[self-consistent phonons (a learned potential corrected by PBEsol, on DFT's structure as the potential relaxed it when warm)] double perovskite Ba2CaTeO6, temperature: 1200: lowest static frequency in the superlattice at 1200 K by SCPH in a potential corrected to PBEsol = 52 cm⁻¹, static frequency of the softest mode that doubles the cell at 1200 K by SCPH in a potential corrected to PBEsol = 71 cm⁻¹, static frequency of the lowest optical mode at Γ at 1200 K by SCPH in a potential corrected to PBEsol = 68 cm⁻¹, anharmonicity σ at 1200 K by SCPH as relaxed by a learned potential corrected to PBEsol = 0.40, volume at 1200 K by SCPH in a potential corrected to PBEsol = 15.31 Å³ per atom, vibrational free energy at 1200 K by SCPH in a potential corrected to PBEsol = -389.2 meV per atom